Computed values

RePd7 in Fm-3m by DFT-r2SCAN -> mass density 13.05 g/cc, formation energy with respect to competing phases 116 meV per atom, cohesive energy (E<sub>coh</sub>) 4.42 eV/atom, DOS(E<sub>F</sub>) 0.97 per eV per atom
Li2ScCuAs2 in P3m1, trigonal by DFT-r2SCAN -> mass density 4.91 g/cc, formation energy with respect to competing phases 23 meV per atom, cohesive energy (E<sub>coh</sub>) 3.70 eV/atom